Simulation summary

Calculations on Pt replacing C in 3C-silicon carbide (space group F$\bar{4}$3m) (charge +2, defect conc. 1E20 cm-3, w/o free-carrier scattering) with r2SCAN + T-matrix and Boltzmann transport (remark: this method missed its lab check on dopants that give free carriers) yield an average inverse relaxation time for phonon-defect scattering at 2 THz (mass term only) of 4.7 ns⁻¹, an average inverse relaxation time for phonon-defect scattering at 3 THz (mass term only) of 65 ns⁻¹, an average inverse relaxation time for phonon-defect scattering at 4 THz (mass term only) of 860 ns⁻¹, an average inverse relaxation time for phonon-defect scattering at 6 THz (mass term only) of 130 ns⁻¹, an average inverse relaxation time for phonon-defect scattering at 8 THz (mass term only) of 65 ns⁻¹ and an average inverse relaxation time for phonon-defect scattering at 12 THz (mass term only) of 79 ns⁻¹.